{"compound": "BaRuF6", "space_group": "R-3", "method": "r2SCAN", "elastic shear modulus [GPa]": 23, "elastic modulus [GPa]": 58}
{"compound": "cubic CrZn", "space_group": "Fd-3m, no. 227", "method": "r2SCAN", "volume [Å³/atom]": 14.3}
{"compound": "(01-14)-oriented trigonal ZnWN2 surface", "space_group": "P3m1, no. 156", "method": "r2SCAN", "remark": "may be polar", "surface formation energy [J/m2]": 2.14}
{"compound": "hexagonal NiBe2", "space_group": "P63/mmc, no. 194", "method": "r2SCAN", "volume [Å³/atom]": 8.3}